First-principles data

the elementary step ZrCl4(ads) + AlCl3(ads) → AlCl4(ads) + ZrCl3(ads) on Al-terminated D0_23 ZrAl3(110) was studied in rev-vdW-DF2 (remark: a much lower path may exist; further bonds break past the saddle), where its Zr–Cl distance in the transition state, breaking bond equals 3.18 Å, its dTS(Cl-Al), forming bond equals 2.59 Å, its transition-state imaginary-mode wavenumber with immobile slab atoms, sign dropped equals 121 cm-1, its Bader charge on the adsorbate in the transition state (net) equals -2.54 e and its ZPE correction to Ea,fwd equals -0.01 eV.